Simulation summary

Crystal	Symmetry	System	Functional	Remark	Result
Ti2TaBa3O9	#123	-	DFT-PBEsol	-	near-Fermi-level density of states (DOS, window half-width ≈ 0.4 eV) 0.196 states/eV per atom; maximum local spin moment 0.001 μB
germanium(II) telluride	-	sheet, -1% biaxial strain in its plane	WC	-	total energy per atom referenced to zero strain 1.975 meV/atom; average in-plane stress (tensile positive) -0.747 N/m
Hf4ZrCN4	R3m	-	SevenNet-l3i5 (machine-learned potential)	-	mean atomic volume 12.0 Å³ per atom
CrZrNbN3	#107	-	SevenNet-0 (machine-learned potential)	not the ground state	wavenumber of the lowest-lying optical phonon at the Brillouin zone centre (negative if imaginary) 72.87 cm^-1
AlFeCo2	#225	+0.5% uniaxial strain along [001]	WC	-	calculated VBM–CBM gap 0.00 eV
Sn2CaBaO6	#123	-	MACE-MPA-0+D3(BJ) (machine-learned potential)	-	Voigt–Reuss–Hill shear modulus 83.94 GPa; isotropic Young's modulus in the Voigt–Reuss–Hill (VRH) scheme 212.0 GPa; single-crystal elastic constant C11 279.5 GPa; single-crystal elastic constant C12 89.27 GPa; single-crystal elastic constant C13 79.39 GPa; single-crystal elastic constant C33 284.9 GPa
MoW3S8	#44	-1% uniaxial strain along [100]	PET-MAD-S 1.6+D3(BJ) (machine-learned potential)	-	total energy per atom referenced to zero strain 1.323 meV/atom; uniaxial tensile stress (negative in compression) -2.393 GPa
HgPb3Se4	#166	-	DFT-PBEsol	doubtful: the gap is so narrow that the bands may be inverted	hole effective mass (harmonic mean over directions) 0.374 m0